crystal & system & functional & remark & IAO atomic charge of hafnium in the electronic ground state [e] \\
\hline
o-phase Hf$_{0.5}$Zr$_{0.5}$O$_{2}$(100) on an amorphous SiO$_{2}$ layer & Hf atom (bonded to 6 O at 1.92 to 2.71 Å and 1 Si at 2.60 Å; 2.2 Å from the defect's centre; 1.2 Å into the orthorhombic Hf0.5Zr0.5O2 from the interface) at an O vacancy (charge -2; 0.4 Å into the orthorhombic Hf0.5Zr0.5O2 from the interface) in a stack & hybrid DFT (HSE06) & one small model of the interface; the alloy is an ordered stand-in & 1.28 \\